Ba2Sr(PO4)2 (R-3m, No. 166) by r²SCAN => compression modulus 83 GPa
Pd6Al (R-3m, No. 166) by RPBE (remark: −1.47 eV and −1.76 eV on other faces) => adsorption energy of atomic sulfur at the GGA-RPBE level -1.172 eV